Formula; Symmetry; Case; Theory; Remark; Result
monoclinic ZnCu2SiTe3S; Pc; -; r²SCAN; -; electron effective mass m* 0.15 m0
LaAu5; F-43m; -; GGA-PBEsol; -; lowest zone-centre optic mode frequency (negative when imaginary) 34.73 cm⁻¹
monoclinic Au2AgPd2Zn2; C2/m; constrained to the Au2AgCu2Zn2 lattice; HSE; -; computed bandgap 0.0 eV
Fe2CoNi; I4/mmm; -; vdW-DF2; -; V/N 12 A^3/atom
LiNdSe2; R-3m; -; r²SCAN; -; bulk modulus 39 GPa
orthorhombic CaPb2Hf3O9; Cmmm; -; LDA; doubtful: it includes the strain energy of another functional's geometry; formation energy from the elements -3.2 eV atom⁻¹
tetragonal WPt5; P4/mmm; constrained to the CrPt5 lattice; WC; -; DOS within ~0.2 eV of EF 1.225 states/eV per atom
monoclinic Sn4SSe3; C2/m; uniaxial strain ∥ [001]: -2.4%; SCAN; -; V/N 26 A^3/atom
tetragonal MgCd3S4; I-42m; -; HSE; -; "D_calc 4.104 g/cm3; ⟨dNN⟩ 2.488 angstrom; unit cell dimension a 5.831 angstrom; c 11.66 angstrom; ⟨d⟩ from the Mg site to its 4 NNs 2.451 angstrom"
cubic Ni8N; Fm-3m; -; PBEsol+SOC; -; "DOS within ~0.2 eV of EF 1.386 states/eV per atom; maximum local spin moment 0.600 μB; largest single-atom μ_orb (magnitude) 0.063 μB"
K2NiF4-type calcium orthogermanate; -; (001) in-plane biaxial strain of -0.75%; TASK; -; computed smallest valence-to-conduction band gap at the same k-point 5.617 eV
double perovskite LiLa2NbO6; -; -; GGA-PBEsol; -; "lowest zone-centre optic mode frequency (negative when imaginary) 69.00 cm⁻¹; one-third of the trace of the high-frequency dielectric tensor 5.028; isotropically averaged refractive index n(λ → ∞) 2.242"